Computed values

## wurtzite-structure AlN with 25% of its cation sites occupied by Er, zero stress, single Al36Er12N48 SQS, monodomain state
LDA results
remark: not checked against measurements
piezoelectric stress coefficient e33: 2.12 C m⁻²
piezoelectric stress coefficient e31: -0.78 C m⁻²
piezoelectric stress coefficient e15: -0.39 C m⁻²
e31,f: -1.85 C m⁻²

## wurtzite GaN with Lu on 33.3% of the cation sites, stress-free, one quasi-random Ga32Lu16N48 cell, single domain
LDA results
remark: not checked against measurements
piezoelectric stress coefficient e33: 1.79 C m⁻²
piezoelectric stress coefficient e31: -0.59 C m⁻²
piezoelectric stress coefficient e15: -0.30 C m⁻²
e31,f: -1.58 C m⁻²

## (Li, In)-codoped w-ZnO with Li on 8.33% and In on 8.33% of cation sites, zero stress, single Zn40Li4In4O48 SQS, monodomain state
GGA-PBEsol results
remark: not checked against measurements; the gap is narrow, which makes responses unsure
piezoelectric stress coefficient e33: 1.19 C m⁻²
piezoelectric stress coefficient e31: -0.71 C m⁻²
piezoelectric stress coefficient e15: -0.50 C m⁻²
e31,f: -1.37 C m⁻²

## (Zn, Hf)-codoped w-Al0.75Sc0.25N with Zn on 8.33% and Hf on 8.33% of cation sites, zero stress, single Al28Sc12Hf4Zn4N48 SQS, monodomain state
HSE06 results
remark: not checked against measurements
piezoelectric stress coefficient e33: 2.59 C m⁻²
piezoelectric stress coefficient e31: -0.70 C m⁻²
piezoelectric stress coefficient e15: -0.26 C m⁻²
e31,f: -2.38 C m⁻²